DFT results

| Compound | Symmetry | Method | Flatness of the equilibrium crystal shape | Sphericity (Wulff construction) |
|---|---|---|---|---|
| ZnGaAsS | R3m | r2SCAN+rVV10 | 1 | 0.907 |